Calculated properties

We ran PBEsol on wurtzite ZnO with Ca on 8.33% of the cation sites ((0001) film at +3% biaxial strain, one quasi-random Zn44Ca4O48 cell, uniform polarization reversal through the layered hexagonal structure) (remark: the same calculation in r2SCAN+rVV10 missed its lab check; real films switch at far lower fields) and found that its intrinsic switching field from the maximum slope of the energy path, forward is 14.0 MV/cm and its intrinsic coercive field from the maximum slope of the switching path, backward is 14.0 MV/cm.

When the band of the symmetric Mo-F stretch of F bonded to Mo (mixed with the Al-O stretch of O bonded to three Al and Mo; one mode per cell) at the reacting site after the step MoF6 → MoF5* + F* on α-Al2O3(0001) surface without adsorbates (simulation cell of 1.4 nm²) is calculated with r2SCAN+rVV10 (remark: such values missed their lab check in r2SCAN+rVV10; the product may have lower forms; less sure, as it couples to atoms that were held), the harmonic normal-mode frequency is 709 cm^-1.

We ran r2SCAN ΔSCF on r2SCAN+rVV10 geometries on an F atom (bonded to Si, and to Zr of the surface; one of 2 alike) of intact adsorbed SiF4 on hydroxylated monoclinic ZrO2 (-111) facet with 4.5 μ-OH groups per nm² (adsorbed at an areal density of 0.75/nm²) (remark: its lab check passed, but had no case like this; a bond of the surface opens) and found that its F 1s core-level binding energy (CLBE, from the surface's pre-adsorption vacuum level, aligned to one measured peak) is 690.16 eV.

When the vacancy-silicon pair (v_B–Si_B) in c-BN (charge -1, spin 1/2, about Cs symmetry, nucleus: N with 4 B at 1.56 to 1.59 Å, 2.43 Å from the atom with the most spin) is calculated with PBEsol on HSE06 geometries, the isotropic hyperfine parameter A_iso of ¹⁴N is 6.64 MHz, the ¹⁴N anisotropic hyperfine constant b (A∥ = a + 2b) is 2.40 MHz, the ¹⁴N quadrupole coupling constant e²qQ/h is 0.08 MHz and the Voronoi atomic spin population ρ is 0.039 electrons.

When the product-side complex in the gas-phase protolytic ligand exchange Si(NH2)(OCH3)3 + NH3 → Si(NH2)2(OCH3)2 + CH3OH (spin multiplicity 1) is calculated with ωB97X-D3(BJ), the H–O distance (bond formed in the reaction) is 0.97 angstrom and the Mayer bond order (MBO) of the H–O bond created during the reaction is 0.94.

We ran r2SCAN on an O atom (bonded to 3 In; 2.85 Å from the defect) at an O vacancy (charge 0; the missing O was bonded to 2 In and 1 Ga; nearest metals Ga at 1.5 Å, In at 1.9 Å, In at 2.4 Å, In at 3.2 Å and Ga at 3.3 Å) in amorphous indium gallium oxide with an atomic In:Ga ratio of 2:1 (remark: such values missed their lab check; a learned potential made the glass) and found that its NQCC C_Q for ¹⁷O is 4.78 MHz and its quadrupolar asymmetry parameter ηQ is 0.29.

When an Al atom (in C6H20AlN3; bonded to 3 N, and to O of the surface) of reacted Al(NMe2)3 (turned into C6H20AlN3 (with H2 from the slab, on O)) on hydroxylated α-quartz SiO2(0001) (9.7 geminal OH/nm²) (adsorbed at an areal density of 0.70/nm²) is calculated with PBEsol ΔSCF on r2SCAN+rVV10 geometries (remark: its lab check passed, but had no case like this; its calibration, in a metal, may not carry over; other products may be lower), the Al 2p3/2 core-level binding energy (CLBE, from the surface's pre-adsorption vacuum level, aligned to one measured peak) is 80.00 eV.

We ran HSE06 on r2SCAN geometries on an O atom (bonded to 1 In and 2 Ga; 2.98 Å from the defect) at interstitial H (charge -1; as H on metal; nearest metals Ga at 1.6 Å, In at 2.1 Å, Ga at 2.8 Å, Ga at 2.8 Å and Ga at 2.8 Å) in amorphous indium gallium oxide with an atomic In:Ga ratio of 1:2 (remark: such values missed their lab check; a learned potential made the glass; usually not the lowest form at this charge) and found that its NQCC C_Q for ¹⁷O is 5.69 MHz.

We ran HSE06 on r2SCAN geometries on an O atom (bonded to 2 In and 2 Zn at 1.97 to 2.27 Å) in amorphous indium zinc oxide with an atomic In:Zn ratio of 1:2 (quenched structure 3, no defects) (remark: such values missed their lab check; a learned potential made the glass; the sign means little, as η is near 1) and found that its NQCC C_Q for ¹⁷O is 2.30 MHz.

We ran r2SCAN+rVV10 on pyridine adsorbed on AlN(10-10), with one NH2 on each top Al and one H on each top N (coverage 1.08 per nm², intact) and found that its shortest hydrogen bond donated by surface N-H groups, H···N distance is 2.28 angstrom.

When Re diffusion along the Σ9 (221)[1-10] symmetric tilt grain boundary in fcc Ir is calculated with r2SCAN (remark: this method missed its lab check; not relaxed in its magnetic state), the activation energy in the easiest direction minus the bulk value is -1.51 eV and the Ea,gb(min) − Ea,bulk + ΔE_seg is -1.64 eV.

We ran DD-PBE0 on HSE06 geometries on mercury replacing gallium in α-GaN (charge +1, spin 1, about Cs symmetry, nucleus: Ga with 4 N at 1.93 to 1.97 Å, 1.97 Å from the atom with the most spin) (remark: the isotropic part lacks core polarization) and found that its ⁶⁹Ga isotropic hyperfine coupling is -37.3 MHz and its Ga-69 dipolar hyperfine constant A_dip (A∥ = A_iso + 2A_dip) is 1.03 MHz.

When nitrogen replacing oxygen in argutite (GeO2) (charge state -1, C_2v symmetry) is calculated with HSE06 at r2SCAN's lattice, the mean N–Ge distance (defect N to 3 Ge neighbours) is 1.815 angstrom.

When the reaction HfH(NH2)(Cp)* → HfH(Cp)* + NH2* on Hf/N-terminated HfN(100) is calculated with r2SCAN+rVV10//rev-vdW-DF2 (remark: this method puts whole depositions too far uphill), the ΔEr (each adsorbed species calculated separately) is 0.90 eV.

When the band of the antisymmetric N-C stretch of CH3 bonded to N (one mode per cell) at the reacting site after the step SiMe3(NMe2) → SiMe3* + NMe2* on pristine Al(111) (simulation cell of 1.1 nm²) is calculated with PBEsol (remark: not checked against measurements; the product may have lower forms), the infrared intensity I⊥ (per cell, field perpendicular to the surface plane) is 0.0 km/mol.

We ran PBEsol on rescaled r2SCAN geometries on a free-standing 2.05 nm diameter [0001] nanowire of hexagonal MoP (P-6m2, no. 187) (73 atoms/cell, cell formula Mo37P36, 300 K, I ∥ wire axis) (remark: not checked against measurements; functionals differ widely on its moments; its moments gain little, and may vanish with more k-points) and found that its Sharvin conductance is 17.5 G₀, its specific ballistic conductance Gb/A is 0.415 ×10¹⁵ S/m², its ratio of ballistic conductance per cross-sectional area to that of the bulk is 0.548 and its conductivity ratio σ/σ_bulk assuming equal, constant relaxation times is 0.253.

We ran optB88-vdW//rev-vdW-DF2 on the bond-breaking step CH3CH2I* → C2H5* + iodine adatom on ruthenium (0001) with a preadsorbed CH2CHCHCH2 density of 2.0 nm⁻² (A = 1.02 nm²) (remark: the same calculation in rev-vdW-DF2 missed its lab check on clean surfaces' barriers; the barrier may be too low, as DFT didn't follow the whole path) and found that its activation barrier relative to the adsorbed reactant is 0.23 eV and its reverse barrier referenced to the products adsorbed separately is 1.82 eV.

We ran DD-PBE0 on HSE06 geometries on the zirconium-magnesium pair (Zr_In–Mg_In) in bixbyite In2O3 (Ia-3, no. 206) (charge +1, spin 1/2, on the In site with 6 O at a mean 2.18 Å and the In site with 6 O at a mean 2.19 Å, about C1 symmetry, nucleus: Mg with 6 O at 2.12 to 2.20 Å, part of the defect, 2.19 Å from the atom with the most spin) and found that its ²⁵Mg quadrupolar coupling constant CQ is 6.14 MHz and its Voronoi atomic spin population ρ is -0.004 electrons.

When the gas-phase oxidative addition Rh(MeCp) + CH4 → RhH(MeCp)(CH3) is calculated with transition-state theory with Eckart tunneling on ωB97M-V//ωB97X-D3(BJ) (remark: this method missed its lab check on rates; needs a change of spin, so may be far slower; may be far slower at low pressure), the log10(k∞/k_coll) at 100 °C on the singlet surface is -5.9, the log10(k∞/k_coll) at 200 °C on the singlet surface is -5.6, the log10(k∞/k_coll) at 300 °C on the singlet surface is -5.3 and the log10(k∞/k_coll) at 400 °C on the singlet surface is -5.1.

We ran PBEsol on AlN in the flat-layer P6_3/mmc-type hexagonal structure (planarity imposed), with Ca on 8.33% and Zr on 8.33% of cation sites (epitaxial constraint: wurtzite-phase (0001), biaxial strain +2%, single quasirandom configuration, Al40Ca4Zr4N48) (remark: not checked against measurements) and found that its energy above the wurtzite film is 197.5 meV per formula unit.

When an O atom (bonded to 1 Ga and 2 Zn; to 2 Ga and 2 Zn without the defect; 2.45 Å from the defect) at an O vacancy (charge 0; the missing O was bonded to 2 Ga and 2 Zn; nearest metals Zn at 1.6 Å, Zn at 1.6 Å, Ga at 1.9 Å, Ga at 2.5 Å and Ga at 3.5 Å) in amorphous gallium zinc oxide with an atomic Ga:Zn ratio of 2:1 is calculated with r2SCAN (remark: not checked against measurements; a learned potential made the glass; with the core hole its sign may differ), the initial-state O 1s core-level binding energy shift relative to the O average in the defect-free film is 0.07 eV and the ΔEB(O 1s, initial state) with respect to the same site in the defect-free cell is 0.01 eV.

We ran G0W0@ωB97X-D3(BJ)//ωB97X-D3(BJ) on gaseous GaCl2(iPr-amd) (name: dichloro(N,N'-diisopropylacetamidinato)gallium) and found that its binding energy of occupied level 1 counted down from the HOMO, degenerate levels counted once is 8.6 eV.

We ran r2SCAN ΔSCF on HSE06 geometries on a Si atom (bonded to 4 N at 1.69 to 1.81 Å; 1.7 Å from the defect's centre; 3.0 Å into the amorphous Si3N4 from the interface at the N face (000-1) of Al0.25Ga0.75N) at an N vacancy (charge +3; 4.0 Å into the amorphous Si3N4 from the interface at the N face (000-1) of Al0.25Ga0.75N) in a stack of Si3N4 on the polar faces of Al0.25Ga0.75N (remark: atoms' shifts narrowly missed their lab check; one small model of the interface; the frozen core made Si's shifts 12% too large in test molecules) and found that its defect-induced shift in the Si 2p binding energy of the same atom is 2.07 eV.

When a Si atom (in SiH; bonded to H, and to 3 Rh of the surface) of the adsorbed product of the step SiH2Cl* → SiH2* + Cl* (earlier: SiH2Cl2 dissociates at its bond to Cl) on bare Rh(111) surface (adsorbed at an areal density of 1.01/nm²) is calculated with PBEsol ΔSCF on r2SCAN+rVV10 geometries (remark: not checked against measurements; the product may have lower forms), the work-function-corrected Si 2p3/2 BE shift (adsorbate-free surface Φ added) relative to Si coordinated by 2 H and 2 Cl in gas-phase SiH2Cl2 is -4.23 eV.

We ran r2SCAN + one-dimensional multiphonon theory with HSE06 coupling on zinc replacing silicon in 3C-SiC (F-43m, no. 216) (net magnetization 2 μB (q = 0), 1 μB (q = -1)) (remark: the carrier changes its orbital on the way; from an extrapolated curve; such values missed their lab check badly, and real capture can be far faster) and found that its direct nonradiative multiphonon electron capture cross section at T = 300 K, initial charge state 0 is 1.4e-21 cm².

When the reaction Si-O + H2S → Si-SH + H-O of one molecule with one Si-O bond in amorphous SiOCN with 11 at.% H (Si40O40N18C10H14 model) (at one 1.68 Å bond picked for a low product, with the attacked Si bonded to 2 O, 1 N and 1 C, and the leaving O to 2 Si at an angle of 153° to the bond) is calculated with transition-state theory on r2SCAN+rVV10 (remark: not checked against measurements; the glass is a bond-switching model; no tunnelling or back reaction), the log₁₀(k0/s⁻¹) at 900 °C, with the zero-point term absorbed into the prefactor k0 is 11.4.

When the ligand exchange Pt(acac)2 + SiH2Cl2 → PtH(acac) + SiHCl2OC(CH3)(CHC(CH3)(O)) in the gas phase (acac: acetylacetonate) is calculated with PW6B95-D3(BJ)//ωB97X-D3(BJ) (remark: not checked against measurements), the enthalpy change from reactants to products at 298 K is 85.4 kJ mol⁻¹.

We ran HISS + one-dimensional multiphonon theory with HSE06 coupling on potassium replacing gallium in β-Ga2O3 (C2/m, no. 12) (Ga site with O coordination number 6 and average bond distance 2.00 Å, supercell moment 1 μB for charge +1, 0 μB for charge 0) (remark: the same atoms are lower as another defect; the host also self-traps holes; from an extrapolated curve; such values missed their lab check badly, and real capture can be far faster) and found that its hole-capture cross section of the 0 charge state at 300 K, direct multiphonon process is 1.2e-15 cm².

When gaseous GeH2Cl (name: chlorogermyl radical) is calculated with binary-encounter-Bethe (BEB) theory on G0W0 levels//ωB97X-D3(BJ) (remark: this method missed its lab check), the maximum total electron-impact ionization cross section is 8.09 Å².

We ran HSE06 on the nitrogen-nitrogen pair (N_O–N_O) in cubic Y2O3 (ground-state structure at each charge state q) (remark: the supercell may bias an open shell's anisotropy; not checked against measurements) and found that its minimum dE_f/dε over defect orientations for biaxial tensile strain in the (001) plane, q = +2, EF at the VBM is -128 meV/%, its maximum dE_f/dε over defect orientations for biaxial tensile strain in the (001) plane, q = +2, EF at the VBM is 39 meV/%, its strain sensitivity of the defect formation energy under [110] uniaxial tensile stress, signed minimum over orientations (q = +2, Fermi level at VBM) is -51 meV/% and its strain coefficient of the formation energy (tension positive) for uniaxial loading along [110] with free lateral relaxation, most positive over orientations, charge +2, Fermi level at EV is 50 meV/%.

When the strontium-strontium pair (Sr_Hf–Sr_Hf) in orthorhombic HfO2 (Pca2_1, no. 29) (charge -1, spin 1/2, about C1 symmetry, nucleus: O with 1 O at 2.06 Å, 2 Hf at 2.09 to 2.10 Å and 1 Sr at 2.33 Å, with the most spin) is calculated with PBEsol on HSE06 geometries (remark: the electron may be partly the host's own), the ¹⁷O isotropic hyperfine coupling constant is -37.9 MHz, the ¹⁷O anisotropic HFCC A_aniso (A∥ = A_iso + 2A_aniso) is -80.5 MHz, the e²qQ/h for ¹⁷O is -7.66 MHz and the Voronoi atomic spin population ρ is 0.508 electrons.

When gaseous Cu(nacnac)(NCMe) (name: (acetonitrile)(N,N'-dimethyl-2,4-pentanediiminato)copper) is calculated with binary-encounter-Bethe (BEB) theory on G0W0 levels//ωB97X-D3(BJ) (remark: not checked against measurements), the Maxwell-averaged electron ionisation rate coefficient ⟨σv⟩ at Te = 2 eV is 1.6e-15 m³/s, the Maxwell-averaged electron ionisation rate coefficient ⟨σv⟩ at Te = 3 eV is 9.1e-15 m³/s, the Maxwell-averaged electron ionisation rate coefficient ⟨σv⟩ at Te = 5 eV is 4.9e-14 m³/s and the Maxwell-averaged electron ionisation rate coefficient ⟨σv⟩ at Te = 10 eV is 2.3e-13 m³/s.